transition state for the gas-phase ligand-exchange reaction ScBr<sub>3</sub> + SiH<sub>2</sub>I<sub>2</sub> → ScBr<sub>2</sub>I + SiH<sub>2</sub>BrI, reaction path with spin multiplicity 1 by ωB97X-D3(BJ) → Sc-Br distance (breaking bond) 2.56 Å, Sc-Br Mayer bond order (breaking bond) 0.65, Si-I distance (breaking bond) 2.77 Å, Si-I Mayer bond order (breaking bond) 0.62, Sc-I distance (forming bond) 2.73 Å, Sc-I Mayer bond order (forming bond) 0.72